DFT results

| formula | system | method | remark | result |
|---|---|---|---|---|
| hydroxylated m-HfO₂(1̄11) slab with 2.3 singly coordinated and 2.3 bridge-bonded OH groups per nm² of surface | O atom (in Br2HHfO; bonded to H and Hf) of the adsorbed product of the step O-HfBr3* + H2O → O-HfBr2(OH)* + HBr (earlier: HfBr4 binds at O-H and loses Br as HBr), θ = 0.76 nm⁻² | HSE06 ΔSCF on r²SCAN+rVV10 geometries | its lab check passed, but had no case like this; the product may have lower forms | oxygen 1s ionisation energy referred to the adsorbate-free surface's vacuum level after calibration against a single measured line 536.60 eV; EB(O 1s) − EB(substrate O 1s) 1.41 eV |
| (101)-oriented α-cristobalite SiO₂ with a single-silanol surface concentration of 4.9 × 10¹⁴ cm⁻² | O atom (in CH4GaO; bonded to H and Ga; accepting an H bond from O) of the adsorbed product of the step O-GaMe2* + H2O → O-GaMe(OH)* + CH4 (earlier: GaMe3 binds at O-H and loses Me as CH4), θ = 0.61 nm⁻² | PBEsol ΔSCF on r²SCAN+rVV10 geometries | its lab check passed, but had no case like this; the product may have lower forms | oxygen 1s ionisation energy referred to the adsorbate-free surface's vacuum level after calibration against a single measured line 537.75 eV; EB(O 1s) − EB(substrate O 1s) -0.20 eV |
| hydroxylated (0001) surface of α-Al₂O₃ with a bridging OH density of 15.3 nm⁻² | surface O atom (bonded to H and 2 Al, and to Al of the adsorbate; donating 2 H bonds to O; 0.1 Å above the adsorbate-free surface's top heavy atom) beside intact adsorbed AlF3, θ = 0.73 nm⁻² | r²SCAN ΔSCF on r²SCAN+rVV10 geometries | its lab check passed, but had no case like this | oxygen 1s ionisation energy referred to the adsorbate-free surface's vacuum level after calibration against a single measured line 537.04 eV; EB(O 1s) − EB(substrate O 1s) 2.80 eV; initial-state O 1s chemical shift referenced to the substrate signal 2.08 eV; final-state (screening) contribution to the O 1s binding energy shift from the substrate line 0.72 eV |